monoclinic GeIr$_{2}$Se$_{5}$ in P2/m by r2SCAN+rVV10 → elastic constant (C11) 199 GPa, elastic constant (C12) 56.5 GPa, elastic constant (C13) 14.9 GPa, elastic constant (C22) 189 GPa, elastic constant (C23) 23.4 GPa, elastic constant (C33) 43.9 GPa
monoclinic Sc$_{6}$Ge$_{2}$SbSe$_{3}$ in C2/m by r2SCAN meta-GGA → elastic constant (C11) 163 GPa, elastic constant (C12) 34.8 GPa, elastic constant (C13) 34.8 GPa, elastic constant (C22) 142 GPa, elastic constant (C23) 59.1 GPa, elastic constant (C33) 141 GPa
tetragonal Pt$_{4}$Sr$_{2}$As$_{3}$ in I$\bar{4}$m2 by r2SCAN meta-GGA → mean Bader basin volume (Sr) 17.4 Å³, mean Bader basin volume (Pt) 24.2 Å³, mean Bader basin volume (As) 18.2 Å³
hexagonal BaP in P$\bar{6}$2m by r2SCAN+rVV10 → distance to the next valence band 0.00 eV
Na2UZrN4 in P2/m by r2SCAN meta-GGA → nearest neighbours (U–N) 2.13 Å, nearest neighbours (Zr–N) 2.21 Å, nearest neighbours (Na–N) 2.55 Å
tetragonal Mo$_{2}$NbHf in P4/mmm by r2SCAN meta-GGA → interband ε2 (0.5 eV) 100, interband ε2 (0.75 eV) 60, interband ε2 (1 eV) 36, interband ε2 (1.25 eV) 32, interband ε2 (1.5 eV) 18, interband ε2 (2 eV) 14
tetragonal NbTl$_{2}$SCl$_{5}$ in I4mm by r2SCAN+rVV10 → distance to the next valence band 0.02 eV
tetragonal Ac$_{2}$CaSi$_{2}$ in P4/mbm by r2SCAN meta-GGA → states at the Fermi level per eV per atom of its element (Ca 3d) 0.14, states at the Fermi level per eV per atom of its element (Ac 6d) 0.41, states at the Fermi level per eV per atom of its element (Ac 5f) 0.038, states at the Fermi level per eV per atom of its element (Si 3p) 0.068
trigonal PaHgRbCl$_{6}$ in P$\bar{3}$1c by r2SCAN+rVV10 → electrons per atom (filled shells, Rb 4p) 6.0, band centre from the valence band top (filled shells, Rb 4p) -10.59 eV, electrons per atom (filled shells, Hg 5d) 10, band centre from the valence band top (filled shells, Hg 5d) -4.07 eV, electrons per atom (filled shells, Pa 6d) 2.5, electrons per atom (filled shells, Pa 5f) 1.6
orthorhombic SrRa$_{3}$Po$_{4}$ in Cmmm by r2SCAN+rVV10 shifted to the HSE06 gap → refractive index at 589 nm (along a) 2.79, refractive index at 589 nm (along b) 2.79, refractive index at 589 nm (along c) 2.78
monoclinic AlLiAs$_{2}$O$_{7}$ in C2 by r2SCAN meta-GGA → shear modulus 54.9 GPa, Young's modulus 143 GPa, Poisson ratio 0.30, density 4.13 g/cm³, hydrostatic bulk modulus 119 GPa, universal anisotropy index 1.1; vs experiment: AlLiAs2O7 (monoclinic): density 4.146 g/cm³ (calculated from lattice parameters, X-ray)
Co2ZnIn in Pmmm by r2SCAN meta-GGA → electrons per atom (filled shells, In 5p) 2.7, band centre from the Fermi level (filled shells, In 5p) -4.22 eV
Mg3PdAu2Ga3 in P-62m by r2SCAN meta-GGA (remark: metallic, and in good metals electrons carry most of the heat) → bulk over shear modulus 2.60, longitudinal sound speed 4.01 km/s, transverse sound speed 2.02 km/s, mean sound speed 2.27 km/s, Debye temperature 262 K, minimum lattice thermal conductivity 0.68 W/(m K)
La2MnGa10 in I4/mmm by r2SCAN meta-GGA → net moment 0.21 μB/atom
triclinic AcB$_{2}$O$_{4}$Br in P$\bar{1}$ by r2SCAN meta-GGA → hole mass (at 9° from the normal to the ac plane) 0.66 m_e, hole mass (along a) 6.5 m_e
monoclinic Hf$_{2}$NpLi$_{3}$S$_{6}$ in C2/m by r2SCAN meta-GGA → net moment 0.00 μB/atom